Calculated properties

| Compound | Symmetry | Functional | Result |
|---|---|---|---|
| RhZn2 | I4/mmm, #139 | DFT (r2SCAN) | mean atomic volume 13 Å^3/atom |
| Sr2LaAlO5 | Ima2, #46 | DFT (r2SCAN) | net spin moment 0.0 μB/atom |